r2SCAN meta-GGA run on Cu4AuAl [C2/m], 197Au Mössbauer spectrum finished: Au quadrupole splitting = 0.59 mm/s, electric field gradient V_zz at Au = 5.19 ×10²¹ V/m², quadrupole asymmetry parameter for gold = 0.64
HSE06 + SOC run on NaBa4Bi3O12 [Im-3m], holes in the valence band finished: thermoelectric power at 600 K and a carrier density of 1e+18 cm⁻³ = 847 μV K⁻¹, thermoelectric power at 600 K and a carrier density of 1e+19 cm⁻³ = 648 μV K⁻¹, thermoelectric power at 600 K and a carrier density of 1e+20 cm⁻³ = 450 μV K⁻¹, thermoelectric power at 600 K and a carrier density of 1e+21 cm⁻³ = 251 μV K⁻¹
r2SCAN meta-GGA run on Pd4AuAl [Cmmm], 197Au Mössbauer spectrum finished: Au quadrupole splitting = -1.08 mm/s, electric field gradient V_zz at Au = -10.2 ×10²¹ V/m², quadrupole asymmetry parameter for gold = 0.07
r2SCAN meta-GGA run on ThCr2Si2-type SrCo2Si2 [I4/mmm] finished: mean linear thermal expansivity at 1000 K = 10.7 ppm/°C, mean linear thermal expansivity at 1300 K = 10.8 ppm/°C